PBE gives InCu₇O₄ (P2/m, no. 10) a volume per atom of 14.7 A^3/atom.
r²SCAN predicts that CoPd (Pm-3m) has a volume per atom of 13.7 A^3/atom.
PBE gives ordered Si₃.₅Ge₀.₅C₃ (Imm2, no. 44) (+0.8% uniaxial strain parallel to [001]) a volume per atom of 11.6 A^3/atom.
MEAM (force field) predicts that FeCo4 (C2/m) (+3% uniaxial strain along [100]) has a volume per atom of 11.4 A^3/atom.